First-principles data

Within DFT-r2SCAN, tetragonal FeGa₂Sn in P4/nmm is found to have a volume of 17.8 Å³ per atom.

Within r²SCAN+U, orthorhombic Cu₂SiO₄ in Fddd is found to have a density of 4.90 g/cm³ and an energy above competing phases of 70 meV/atom.

Within a photovoltaic cell's simulation (drift-diffusion, with HSE06's gap and AMSET on r²SCAN's bands), stannite-type copper magnesium tin sulfide (light: sun, lifetime: 1, gap: HSE06, bands: semilocal) is found to have a cell efficiency in sunlight of 18.5 %, an open-circuit voltage in sunlight of 0.85 V, a short-circuit current per watt in sunlight of 274 mA/W and a fill factor in sunlight of 80 %.

Within r²SCAN+rVV10, trigonal Mg₂Sc₂Se₅ in P-3m1 is found to have a formation energy of -1.60 eV per atom.

monoclinic DyAl₂PBr₆ in Cm was studied in r²SCAN+rVV10, where its formation energy equals -1.45 eV per atom.

Within r²SCAN+U, tetragonal MnTi₂O₄ in P4₁ is found to have a formation energy of -2.86 eV per atom.

rhombohedral MgTi₃V₉O₁₆ in R-3m was studied in r²SCAN+U, where its magnetisation with spins free to turn equals 0.00 T and its net moment per magnetic atom with spins free to turn equals 0.00 μB.

Sc5C2 in P21/m was studied in DFT-r2SCAN, where its formation energy equals -0.48 eV per atom.